DFT results

## the reaction Al(N(CH3)2)(acac)* → Al(acac)* + N(CH3)2* on Al/Ru-terminated RuAl(110), acac: acetylacetonate
r2SCAN+rVV10//rev-vdW-DF2 results
remark: this method puts whole depositions too far uphill; the slab's lower magnetic state isn't used
reaction energy (each species adsorbed separately): 0.62 eV

## a-GeSe, reaction Ge-Ge + H2O → Ge-OH + H-Ge of one molecule with one Ge-Ge bond, at one 2.5 Å bond picked as typical, with the attacked Ge bonded to 2 Se and 2 Ge, and the leaving Ge to 2 Se and 2 Ge at angles of 92°, 99° and 144° to the bond
r2SCAN on r2SCAN+rVV10 geometries results
remark: the same calculation in r2SCAN+rVV10 missed its lab check on reaction energies; a learned potential made the glass
reaction energy (from the free gas and the empty glass, negative if favourable): 0.87 eV

## the reaction HCOOH* → HCO* + OH* on Ru(0001) precovered with 2.9 PF3 per nm², 1.02 nm² cell
optB88-vdW//rev-vdW-DF2 results
remark: not checked against measurements
reaction energy (each species adsorbed separately): -0.33 eV

## reaction Al(CH3CH(CH2)CH3)(iPr-amd)* → Al(CH3CH(CH2)CH3)* + iPr-amd* on Al-terminated NiAl(100), iPr-amd: N,N'-diisopropylacetamidinate
RPBE//rev-vdW-DF2 results
remark: this method puts whole depositions too far uphill
reaction energy (each species adsorbed separately): -1.26 eV

## germanium (100) surface in the 2×1 reconstruction with one hydrogen atom at each end of every dimer, etch step (*Ge)2(*GeH)Ge(OH) + H2O(g) + NH3(g) → (*Ge)2Ge(OH)2 + *GeH2 + NH3(g) (H2O breaking the Ge-Ge dimer bond, with NH3 as the proton's relay), 1.28 nm² cell
RPBE//r2SCAN+rVV10 results
remark: not checked against measurements; other bonds change too
reaction energy (from the separated reactants to the separated products): 0.33 eV
reaction energy (from the separated reactants to the adsorbed products, before desorption): 0.13 eV
desorption energy of the gaseous product: 0.20 eV

## a-SrTiO₃, reaction Ti-O + HCl → Ti-Cl + H-O of one molecule with one Ti-O bond, at one 1.83 Å bond picked as typical, with the attacked Ti bonded to 5 O, and the leaving O to 2 Ti and 2 Sr at angles of 90°, 94° and 129° to the bond
r2SCAN on r2SCAN+rVV10 geometries results
remark: the same calculation in r2SCAN+rVV10 missed its lab check on reaction energies; a learned potential made the glass; other bonds change too; the search is unsure in glasses with a metal; the molecule falls apart with no barrier; the attacked bond doesn't fully break
reaction energy (from the free gas and the empty glass, negative if favourable): 0.56 eV

## the reaction HCO* → CO* + H* on Si-terminated HfSi(210) (axes b < c < a)
RPBE//rev-vdW-DF2 results
remark: not checked against measurements
reaction energy (each species adsorbed separately): 0.24 eV

## a-GeSe₂, reaction Ge-Se + HF → Ge-F + H-Se of one molecule with one Ge-Se bond, mean over 3 typical bonds
PBE0-D3(BJ) on r2SCAN+rVV10 geometries results
remark: the same calculation in r2SCAN+rVV10 missed its lab check on reaction energies; a learned potential made the glass; at some sites it includes a lasting rearrangement of the glass
reaction energy (from the free gas and the empty glass, negative if favourable): 0.41 eV

## Si₂N₂O (amorphous, surface groups per nm²: 1.7 NH₂, 3.4 OH, 3.4 NH), etch step (*NH)2(*O)Si(OH) + HCl(g) → (*NH)2(*O)SiCl + H2O(g) (HCl replacing OH), at the Si that starts bonded to O at 1.62, O at 1.66, N at 1.70 and N at 1.73 Å, whose 1.62 Å bond breaks, 1.18 nm² cell
RPBE//r2SCAN+rVV10 results
remark: not checked against measurements; its edge-sharing tetrahedra may be unusually reactive; one patch of a glass that a learned potential made; one site of one small amorphous model; the surface is metastable, as it has a lower form
reaction energy (from the separated reactants to the separated products): 0.19 eV
reaction energy (from the separated reactants to the adsorbed products, before desorption): 0.10 eV
desorption energy of the gaseous product: 0.09 eV

## elementary step AlH(CH₃)₂I* → Al(CH₃)₂I* + H* on the Al/Cu-terminated η2-CuAl(001) surface, with cell axes ordered b < c < a
rev-vdW-DF2 results
remark: this method puts whole depositions too far uphill
reaction energy (each species adsorbed separately): -0.04 eV

## SnF₄(001), ligand transfer F* + TiCl4 → Cl* + TiFCl3, which hands Cl to a top Sn atom (originally bonded to 6 F; already with 2 Cl in place of as many F), 1.65 nm² cell
HSE06-D3(BJ)//r2SCAN+rVV10 results
remark: not checked against measurements; a state may be metastable
reaction energy (from the separated reactants to the separated products, in the surface's lowest form found): -0.06 eV

## a-Hf₂Si₂O₅N₂, reaction Hf-N + H2 → Hf-H + H-N of one molecule with one Hf-N bond, at one 2.41 Å bond picked as typical, with the attacked Hf bonded to 5 O and 3 N, and the leaving N to 2 Si and 2 Hf at angles of 90°, 97° and 129° to the bond
r2SCAN+rVV10 results
remark: this method missed its lab check on reaction energies; a learned potential made the glass; other bonds change too; the search is unsure in glasses with a metal; the attacked bond doesn't fully break; the search may have missed a lower form; the product is barely a minimum
reaction energy (from the free gas and the empty glass, negative if favourable): 2.36 eV

## bridged organosilica glass (SiCOH) with 25% CH₂ and 75% O bridges (simulated as Si₃₂C₁₆O₄₈H₃₂), reaction Si-C + CH3OH → Si-OCH3 + H-C of one molecule with one Si-C bond, at one 1.86 Å bond picked as typical, with the attacked Si bonded to 2 O and 2 C, and the leaving C to 2 H and 2 Si at angles of 108°, 110° and 118° to the bond
PBE0-D3(BJ) on r2SCAN+rVV10 geometries results
remark: the same calculation in r2SCAN+rVV10 missed its lab check on reaction energies; the glass is a bond-switching model
reaction energy (from the free gas and the empty glass, negative if favourable): -0.35 eV

## decomposition of surface-bound SiF₃ to surface-bound SiF₂ and fluorine adatom on Pt(111)
optB88-vdW//rev-vdW-DF2 results
remark: not checked against measurements
reaction energy (each species adsorbed separately): 1.60 eV

## Pd(111) whose terrace holds 1.0 Br atoms per nm², etch step *Pd + *Br → PdBr(g) (the Pd is an adatom, and takes Br from the terrace), 1.05 nm² cell
r2SCAN+rVV10 results
remark: not checked against measurements; r2SCAN+rVV10's magnetism here may be an artefact
reaction energy (to the adsorbed products, before desorption): 0.01 eV

## decomposition of surface-bound PF₃ to surface-bound PF₂ and fluorine adatom on Rh(100)
rev-vdW-DF2 results
remark: not checked against measurements
reaction energy (each species adsorbed separately): 0.05 eV

## CH₂NCH₂* → CH₂NCH* + H* on the Al-terminated Ni₂Al₃(101̄1) surface
rev-vdW-DF2 results
remark: not checked against measurements
reaction energy (each species adsorbed separately): 0.10 eV

## splitting of surface-bound Si₃H₈ into surface-bound SiH₃SiHSiH₃ and one hydrogen adatom on the Si termination of C54-TiSi₂(111) precovered with N(CH₃)₂ at an areal density of 3.7 nm⁻², 1.36 nm² cell
optB88-vdW//rev-vdW-DF2 results
remark: not checked against measurements; an adsorbed state may be short-lived; it may split as it lands; the surface itself rearranges; the layer rearranges into a higher form than its reference, and a lower one may exist
reaction energy (each species adsorbed separately): 0.06 eV

## reaction Ir(Cp)* → Ir* + (Cp)* on Ir(111) precovered with 3.9 N per nm², 1.03 nm² cell
RPBE//rev-vdW-DF2 results
remark: this method puts whole depositions too far uphill
reaction energy (each species adsorbed separately): 1.81 eV

## the reaction SiH2Cl2* → SiHCl2* + H* on Si-terminated Mo3Si(110) precovered with 7.4 Br per nm², 1.35 nm² cell
optB88-vdW//rev-vdW-DF2 results
remark: not checked against measurements; an adsorbed state may be short-lived
reaction energy (each species adsorbed separately): 1.09 eV

## SiH₂I₂* → SiHI₂* + H* on Co/Si-terminated CoSi(100) with 1.9 Cp/nm² preadsorbed, 1.56 nm² cell
RPBE//rev-vdW-DF2 results
remark: not checked against measurements; it may split as it lands
reaction energy (each species adsorbed separately): 0.03 eV

## Ti(0001) whose terrace holds 3.4 I atoms per nm², etch step *TiI + *I → TiI2(g) (the Ti is an adatom, and takes I from the terrace), 1.19 nm² cell
rev-vdW-DF2//r2SCAN+rVV10 results
remark: not checked against measurements; its electronic state is in doubt; r2SCAN+rVV10's magnetism here may be an artefact; the open-shell product is less sure
reaction energy (to the separated products): 5.47 eV
desorption energy of the gaseous product (from its lowest adsorbed form found): 5.69 eV

## otherwise H-passivated Si(001)-2×1 surface with rebonded SB steps, reaction SiH2CH3* + H* → SiH2* + CH4(g) (elimination from an adsorbed fragment; the group's CH3 leaves with the other site's H) at two neighbouring rebonded atoms at a step's foot (Si-SiH2CH3 and Si-H), 4.73 nm² cell
HSE06-D3(BJ)//r2SCAN+rVV10 results
remark: not checked against measurements; other bonds change too; the path's product lies well above the lowest
reaction energy (to the separated products): 1.19 eV
reaction energy (to the adsorbed products, before desorption): 1.00 eV
desorption energy of the gaseous product: 0.19 eV

## the reaction Si2H6* → SiH3SiH2* + H* on Ni/Si-terminated NiSi(111) precovered with 1.3 iPr-amd per nm², 1.54 nm² cell, iPr-amd: N,N'-diisopropylacetamidinate
rev-vdW-DF2 results
remark: not checked against measurements; an adsorbed state may be short-lived
reaction energy (each species adsorbed separately): -1.29 eV

## a-CaMgSi₂O₆, reaction Si-O + HF → Si-F + H-O of one molecule with one Si-O bond, mean over 3 typical bonds
r2SCAN+rVV10 results
remark: this method missed its lab check on reaction energies; a learned potential made the glass; the search is unsure in glasses with a metal; many such bonds gave no path
reaction energy (from the free gas and the empty glass, negative if favourable): -0.15 eV

## bare Ta(110), reaction C5H5* + H* → CpH (ligand's removal by adsorbed hydrogen; following CpH → C5H5* + H*), 1.23 nm² cell
rev-vdW-DF2//r2SCAN+rVV10 results
remark: not checked against measurements; its electronic state is in doubt
reaction energy (to the adsorbed products, before desorption): 0.92 eV
desorption energy of the gaseous product: 2.93 eV

## a-Al₃O₃N, reaction Al-O + HBr → Al-Br + H-O of one molecule with one Al-O bond, at one 1.93 Å bond picked for a low product, with the attacked Al bonded to 5 O, and the leaving O to 3 Al at angles of 113° and 124° to the bond
r2SCAN+rVV10 results
remark: this method missed its lab check on reaction energies; a learned potential made the glass; other bonds change too; the search is unsure in glasses with a metal; the molecule falls apart with no barrier
reaction energy (from the free gas and the empty glass, negative if favourable): 0.78 eV

## the reaction CH2* → CH* + H* on Al/Rh-terminated RhAl(110) precovered with 5.9 Al(CH3) per nm², 1.01 nm² cell
r2SCAN+rVV10//rev-vdW-DF2 results
remark: not checked against measurements; an adsorbed state may be short-lived
reaction energy (each species adsorbed separately): 0.60 eV

## reaction Hf(CH3O)(MeCp)2(CH3)(NH)* → Hf(CH3O)(MeCp)2(NH)* + CH3* on Hf/N-terminated HfN(100)
rev-vdW-DF2 results
remark: this method puts whole depositions too far uphill
reaction energy (each species adsorbed separately): -0.98 eV

## the reaction SiI2OCH(CH3)2* → CH3CH(CH3)O* + SiI2* on Si/Ti-terminated Ti5Si3(0001)
rev-vdW-DF2 results
remark: not checked against measurements; the program warned about an electronic state
reaction energy (each species adsorbed separately): -1.18 eV

## clean W(110) surface, etch step CH3F(g) → CH3 (on 3 W) + F (on 1 W) (CH3F breaking its C-F bond), 1.13 nm² cell
RPBE//r2SCAN+rVV10 results
remark: not checked against measurements
reaction energy (from the separated reactants to the product): -1.86 eV

## reaction Cu(P(CH3)3)(Cp)* → Cu(cyclo[CCHCHCHCH])(P(CH3)3)* + H* on Cu(111)
rev-vdW-DF2 results
remark: this method puts whole depositions too far uphill; an adsorbate's ring lies on the surface, and has nearly left its metal
reaction energy (each species adsorbed separately): 0.07 eV